β-silicon nitride [P6₃/m]; r2SCAN meta-GGA; on-site force constant of Si along the softest direction 33.6 eV/Å²; Si self-force constant in the principal direction of intermediate stiffness 36.5 eV/Å²; largest eigenvalue of the on-site force-constant matrix of Si 38.8 eV/Å²
wurtzite GaN [P63mc], Si on N's site, charge -1; HSE06 hybrid DFT; on-site force constant of Si along the softest direction 23.1 eV/Å²; Si self-force constant in the principal direction of intermediate stiffness 23.1 eV/Å²; largest eigenvalue of the on-site force-constant matrix of Si 23.9 eV/Å²
tetragonal rutile stannic oxide, Si atom occupying a Sn lattice site (Si_{Sn}), charge state q = 0; r2SCAN meta-GGA; on-site force constant of Si along the softest direction 13.1 eV/Å²; Si self-force constant in the principal direction of intermediate stiffness 18.3 eV/Å²; largest eigenvalue of the on-site force-constant matrix of Si 24.1 eV/Å²
zinc-blende InAs [F-43m], interstitial Si, charge +2; GGA-PBEsol (remark: the host's gap nearly or wholly closes in this functional); diagonal element of the isotropic on-site force-constant matrix of Si 5.2 eV/Å²
beta-gallia, Si atom occupying a Ga lattice site (Si_{Ga}), Ga tetrahedral site, q = +1; GGA-PBEsol; on-site force constant of Si along the softest direction 34.7 eV/Å²; Si self-force constant in the principal direction of intermediate stiffness 40.1 eV/Å²; largest eigenvalue of the on-site force-constant matrix of Si 41.4 eV/Å²